DFT results

With r2SCAN+rVV10, we obtain for Ti4Sb2H (I4/mmm, No. 139) a volume of 16 Å³ per atom.
Calculations on CuAlO2, doped with 10^17.5 cm⁻³ Mg, grown at 1100 °C with anion share 0.8 and copper share 1 with HSE06 defect energies with PBEsol corrections (remark: in holes, at the solubility limit) yield a log10 of the doping limit per cm³ of 17.69.